Simulation summary

We ran DFT (r2SCAN) on Zn2SeS in Cm and found that its calculated band gap is 2.30 eV.
When Al2PtSc6 in P-62m is calculated with DFT (r2SCAN), the calculated band gap is 0.00 eV.